Calculated properties

| crystal | space group | theory | remark | ΔHf [eV per atom] |
|---|---|---|---|---|
| hexagonal Mg9Si5 | P6_3/m, hexagonal | r2SCAN+SOC | - | -0.1 |
| monoclinic CaGa4O7 | C2/c, monoclinic | MACE-MPA-0+D3(BJ) (machine-learned potential) | - | -2.3 |
| Ru5Pt3Al8 | Pm-3m | LDA | doubtful: it includes the strain energy of another functional's geometry | -0.9 |
| orthorhombic CdLi2Rb2Se4Zn | C222, orthorhombic | SCAN+rVV10 | - | -1.2 |
| tetragonal Ag2HfTi | P4mm, tetragonal | r2SCAN+SOC | doubtful: it includes the strain energy of another functional's geometry | -0.1 |
| cubic BCo6Sn2 | Fm-3m, cubic | r²SCAN | - | 0.1 |
| skutterudite P12Ru4Y | - | vdW-DF3-opt2 | doubtful: it includes the strain energy of another functional's geometry | -0.7 |
| triclinic AsMg2P7 | P1, triclinic | HSE | - | -0.4 |